First-principles data

Formula & Space group & Functional & Result \\
\hline
C6F6 & P2_1/c & rVV10 & hole conductivity effective mass (directional harmonic mean) 3.732 mₑ \\
CBr2OS & P21/c & r2SCAN+D3(BJ) & hole conductivity effective mass (directional harmonic mean) 2.951 mₑ; arithmetic mean of the Voigt and Reuss shear moduli 5.30 GPa; E_VRH 13.28 GPa; Poisson's ratio (Hill) 0.254 \\